First-principles data

Task: estimate the rev-vdW-DF2 result for the surface reaction SiH3CH3_ad → SiH2CH3_ad + H_ad on Si-terminated MoSi2(112) (tetragonal phase) in the presence of 14.5 coadsorbed F per nm² (1.24 nm² cell) (remark: the layer has a lower arrangement that the search missed; the surface itself rearranges; the layer rearranges into a higher form than its reference, and a lower one may exist; may include a further rebuilding of the surface).
Answer: transition-state Si–H bond length for the bond being broken 2.04 angstrom, imaginary frequency of the transition state (magnitude, rigid slab) 822 cm⁻¹, net Bader charge of the adsorbate at the transition state -0.02 e and ΔE_ZPE‡ for the forward reaction -0.04 eV

Q: What does RPBE//r2SCAN+rVV10 give for the etch step (*NH)2(*O)SiF + HCl(g) → (*NH)2SiClF + *OH (HCl breaking the Si-O back bond; NH in place of two of the site's O neighbours) on α-cristobalite SiO2(101) at a single-silanol coverage of 4.9 groups/nm² (1.63 nm² cell) (remark: r2SCAN+rVV10 missed its lab check on barriers)?
A: The activation barrier relative to the adsorbed reactants is 2.19 eV, the E(TS) − E(separated reactants) is 2.02 eV and the ΔE‡_rev is 1.22 eV.

Q: What does one-shot HSE06 on r2SCAN+rVV10 orbitals and geometries give for an unsupported (101) nanosheet comprising 12 cationic layers of m-HfO2 (P21/c) (bare) (remark: not checked against measurements; the k-mesh can miss a band edge)?
A: The electron affinity from the bulk CBM, averaged over both surfaces is 1.25 eV.

Task: estimate the DFT (r2SCAN) result for layered hexagonal (held flat) AlN with La on 8.33% of the cation sites (clamped to the wurtzite phase's (0001) plane at -2% biaxial strain, one quasi-random Al44La4N48 cell) (remark: not checked against measurements).
Answer: a-axis lattice constant 3.120 angstrom and c-axis length 5.594 angstrom

Q: What does r2SCAN-D4//ωB97X-D3(BJ) give for gaseous Rh(acac)(NH2)2 (acac: acetylacetonate) (remark: the singlet is spin-contaminated, so the true gap may be twice this)?
A: The singlet–triplet gap (ES − ET) is 17.4 kJ/mol.

Q: What does PBEsol + non-self-consistent spin-orbit coupling on rescaled r2SCAN geometries give for a free-standing 1.18 nm diameter [111] nanowire of Mo (Im-3m) (19 atoms per repeat, 300 K, current along the wire) (remark: not checked against measurements)?
A: The ballistic conductance for a Fermi level shift of -0.2 eV is 16.1 G₀, the ballistic conductance for a Fermi level shift of -0.1 eV is 17.2 G₀, the ballistic conductance for a Fermi level shift of +0.1 eV is 19.6 G₀ and the ballistic conductance for a Fermi level shift of +0.2 eV is 24.0 G₀.

Q: What does DFT (r2SCAN) give for Si (Fd-3m) (in tension along [221], other stresses relaxed)?
A: The strain perpendicular to both the pulling direction and [1-10] at 1% axial extension is -0.3 %, the strain perpendicular to both the pulling direction and [1-10] at 2.5% axial extension is -0.7 %, the strain perpendicular to both the pulling direction and [1-10] at 5% axial extension is -1.3 %, the strain perpendicular to both the pulling direction and [1-10] at 7.5% axial extension is -2.0 %, the strain perpendicular to both the pulling direction and [1-10] at 10% axial extension is -2.6 % and the strain perpendicular to both the pulling direction and [1-10] at 12.5% axial extension is -3.3 %.

Task: estimate the ωB97M-V/SMD//B3LYP-D4 result for the aqueous cleavage of the B-N bond of B(OH)2-NHB(NH2)2 (a cluster model of boron nitride) by HF with H3O⁺ (3 further explicit waters, etchant at 1 mol/L, its parts already together, associative path) (remark: this method missed its lab check).
Answer: electronic energy of the exit-channel complex relative to the separated-reactant asymptote -120.1 kJ/mol

Task: estimate the scalar-relativistic LDA result for an isolated pair of neutral Rh and Xe atoms (lowest electronic state found, relative to the separate atoms) (remark: not checked against measurements).
Answer: interaction energy at a separation of 1.4 Å 44.91 eV, interaction energy at a separation of 1.5 Å 28.38 eV, interaction energy at a separation of 1.6 Å 17.67 eV, interaction energy at a separation of 1.8 Å 6.189 eV, interaction energy at a separation of 2 Å 1.238 eV and interaction energy at a separation of 2.2 Å -0.678 eV

Task: estimate the RPBE//r2SCAN+rVV10 result for the reaction 1/2 S2(g) → S(surface) on clean Ru(0001) surface after uptake of 11.9 S atoms/nm² (0.76 nm² cell) (remark: r2SCAN+rVV10 missed its lab check; a rebuilt layer, which a real surface needn't reach).
Answer: average reaction energy from zero to this coverage -1.74 eV and ΔEr averaged over the coverage interval starting at 7.9 nm⁻² and ending at this coverage -0.40 eV

Task: estimate the HSE06 on r2SCAN geometries result for an O atom (bonded to 1 In, 2 Ga and 1 Zn; 2.95 Å from the defect) at an O vacancy holding two H (charge +2; as one H on metal and a hydroxyl; the missing O was bonded to 2 In and 1 Ga; nearest metals Ga at 1.9 Å, In at 2.1 Å, In at 2.2 Å, Ga at 3.2 Å and Ga at 3.2 Å) in amorphous indium gallium zinc oxide with an atomic ratio of In:Ga:Zn = 1:3:2 (remark: such values missed their lab check; a learned potential made the glass).
Answer: ¹⁷O C_Q -1.57 MHz

Task: estimate the harmonic transition-state theory on RPBE//rev-vdW-DF2 result for the reaction Ir(CH3C(O)CHC(CH2)O)* → Ir* + CH3C(O)CHC(CH2)O* on Si-terminated IrSi(011) (axes b < a < c) (remark: the surface itself rearranges; the barrier may be too low, as DFT didn't follow the whole path; DFT didn't follow the whole path).
Answer: log10 of the forward rate constant in s⁻¹ at 200 °C 3.9, log10 of the forward rate constant in s⁻¹ at 300 °C 5.5, log10 of the forward rate constant in s⁻¹ at 400 °C 6.6 and base-10 logarithm of the per-site reverse rate constant in s⁻¹ at 300 °C and unit coverages 8.4

Task: estimate the DFT (LDA) result for an anatase cell of 16 TiO2 units with 1 Sr and 2 Ta occupying Ti positions (lowest arrangement found, stress-free, space group C2, the ideal anatase cell's axes a ≤ b, single domain at 0 K and fixed strain) (remark: the same calculation in r2SCAN+rVV10 missed its lab check).
Answer: smallest principal value of the zero-frequency dielectric tensor 25.1, intermediate principal static dielectric constant 45.9 and maximum static dielectric eigenvalue ε_max 48.2

Task: estimate the ωB97M-V with measured sublimation enthalpies result for the reaction Ir(EtCp)(chd)(g) + 26 H2O(g) → Ir(s) + 13 CO2(g) + 69/2 H2(g) (chd: 1,3-cyclohexadiene) (remark: this method missed its lab check).
Answer: reaction enthalpy at 298 K 10.92 eV

Q: What does PBEsol on rescaled r2SCAN geometries give for F at a vacancy trap on the Al sublattice of NiAl (Pm-3m) (F next to 2 Al, one Ni atom moved from its own site to a site of Al, including the vacancy's formation, F taken from F2 gas, removed Al referred to the pure element) (remark: not checked against measurements)?
A: The E_sol (no ZPE) is 0.41 eV and the E_sol incl. r2SCAN ZPE is 0.42 eV.

Q: What does r2SCAN+rVV10 give for originally adsorbate-free amorphous InGaZnO4 following oxygen-to-chlorine exchange (7.7 O removed per nm², 2 Cl added per O removed) (1.16 nm² cell) (remark: a rebuilt layer, which a real surface needn't reach; from a provisional projection; one patch of a glass that a learned potential made)?
A: The ICOHP(Cl-Ga), mean for added Cl bonded to 1 Ga is -7.39 eV and the ⟨ICOBI⟩(Cl–Ga), added Cl, CN_Ga = 1 is 0.96.